DFT results

r2SCAN gives Cu2GaBSe4 (I-4) a one-dimensional rms displacement of Cu atoms at 298 K of 0.116 Å, a one-dimensional rms displacement of Ga atoms at 298 K of 0.090 Å, a one-dimensional rms displacement of B atoms at 298 K of 0.087 Å and a one-dimensional rms displacement of Se atoms at 298 K of 0.084 Å. r2SCAN+rVV10 gives digallium pentatelluride (Cmc2₁) a one-dimensional rms displacement of Ga atoms at 298 K of 0.133 Å and a one-dimensional rms displacement of Te atoms at 298 K of 0.128 Å. r2SCAN gives Cu₂Te₂O₅Br₂ (P4̄) a one-dimensional rms displacement of Cu atoms at 298 K of 0.110 Å, a one-dimensional rms displacement of Te atoms at 298 K of 0.101 Å, a one-dimensional rms displacement of Br atoms at 298 K of 0.156 Å and a one-dimensional rms displacement of O atoms at 298 K of 0.120 Å. r2SCAN+rVV10 gives Cs₂Zn₃S₄ (Ibam) a one-dimensional rms displacement of Cs atoms at 298 K of 0.133 Å, a one-dimensional rms displacement of Zn atoms at 298 K of 0.112 Å and a one-dimensional rms displacement of S atoms at 298 K of 0.107 Å. r2SCAN+rVV10 gives monoclinic Na3YCl6 (P21/c) a one-dimensional rms displacement of Na atoms at 298 K of 0.191 Å, a one-dimensional rms displacement of Y atoms at 298 K of 0.125 Å and a one-dimensional rms displacement of Cl atoms at 298 K of 0.170 Å. r2SCAN gives tantalum arsenide (I4₁md) a one-dimensional rms displacement of Ta atoms at 298 K of 0.053 Å and a one-dimensional rms displacement of As atoms at 298 K of 0.056 Å. r2SCAN predicts that BaYGe₄N₇ (P6₃mc) has a one-dimensional rms displacement of Ba atoms at 298 K of 0.085 Å, a one-dimensional rms displacement of Y atoms at 298 K of 0.062 Å, a one-dimensional rms displacement of Ge atoms at 298 K of 0.058 Å and a one-dimensional rms displacement of N atoms at 298 K of 0.082 Å. r2SCAN gives pirquitasite (silver zinc tin sulfide) (I4̄) a one-dimensional rms displacement of Ag atoms at 298 K of 0.178 Å, a one-dimensional rms displacement of Zn atoms at 298 K of 0.127 Å, a one-dimensional rms displacement of Sn atoms at 298 K of 0.107 Å and a one-dimensional rms displacement of S atoms at 298 K of 0.123 Å. r2SCAN predicts that Ba₂Bi₂O₅ (P2₁/c) has a one-dimensional rms displacement of Ba atoms at 298 K of 0.106 Å, a one-dimensional rms displacement of Bi atoms at 298 K of 0.091 Å and a one-dimensional rms displacement of O atoms at 298 K of 0.127 Å. r2SCAN+U gives CaCrF₄ (I4/mcm) a one-dimensional rms displacement of Ca atoms at 298 K of 0.082 Å, a one-dimensional rms displacement of Cr atoms at 298 K of 0.088 Å and a one-dimensional rms displacement of F atoms at 298 K of 0.107 Å. r2SCAN+rVV10 predicts that BaSrNI (R-3m) has a one-dimensional rms displacement of Ba atoms at 298 K of 0.102 Å, a one-dimensional rms displacement of Sr atoms at 298 K of 0.100 Å, a one-dimensional rms displacement of N atoms at 298 K of 0.116 Å and a one-dimensional rms displacement of I atoms at 298 K of 0.112 Å. r2SCAN+U gives CaW2O6 (C2/m) a one-dimensional rms displacement of Ca atoms at 298 K of 0.090 Å, a one-dimensional rms displacement of W atoms at 298 K of 0.073 Å and a one-dimensional rms displacement of O atoms at 298 K of 0.089 Å. r2SCAN predicts that YCr2Al20 (Fd-3m) has a one-dimensional rms displacement of Y atoms at 298 K of 0.084 Å, a one-dimensional rms displacement of Cr atoms at 298 K of 0.068 Å and a one-dimensional rms displacement of Al atoms at 298 K of 0.091 Å. r2SCAN gives Hf₂Te (C2/m) a one-dimensional rms displacement of Hf atoms at 298 K of 0.075 Å and a one-dimensional rms displacement of Te atoms at 298 K of 0.079 Å. r2SCAN+rVV10 predicts that SrTeO₃·H₂O (P2₁/c) has a one-dimensional rms displacement of Sr atoms at 298 K of 0.104 Å, a one-dimensional rms displacement of H atoms at 298 K of 0.170 Å, a one-dimensional rms displacement of Te atoms at 298 K of 0.097 Å and a one-dimensional rms displacement of O atoms at 298 K of 0.135 Å. r2SCAN gives BaPr₂MnS₅ (I4/mcm) a one-dimensional rms displacement of Ba atoms at 298 K of 0.115 Å, a one-dimensional rms displacement of Pr atoms at 298 K of 0.088 Å, a one-dimensional rms displacement of Mn atoms at 298 K of 0.094 Å and a one-dimensional rms displacement of S atoms at 298 K of 0.107 Å.